Formula	Space group	Theory	Result
Pu$_2$CuCaO$_8$	#65	r2SCAN shifted to the HSE06 gap	refractive index in the long-wavelength limit 2.53; clamped-ion dielectric permittivity ε(∞) 6.39; optical constant n at 589 nm 3.01; birefringence in the long-wavelength limit 0.684; birefringence (λ = 589 nm) 1.342; direct absorption edge (α = 1 μm⁻¹) 2.24 eV
RaAl2Se4	I422	r2SCAN+rVV10	electron eff. mass (ab plane) 0.32 mₑ; c-axis electron effective mass 0.30 mₑ
Gd$_4$Se$_3$S$_4$	#12	r2SCAN+rVV10	minimum Se–Se interatomic distance 2.39 angstrom; distance between the nearest gadolinium and sulfur atoms 2.71 angstrom; distance between the nearest gadolinium and selenium atoms 2.91 angstrom
AlPS4	P21/c	r2SCAN+rVV10 shifted to the HSE06 gap	refractive index in the long-wavelength limit 2.18; clamped-ion dielectric permittivity ε(∞) 4.77; optical constant n at 589 nm 2.26; birefringence in the long-wavelength limit 0.102; birefringence (λ = 589 nm) 0.117; Abbe number 21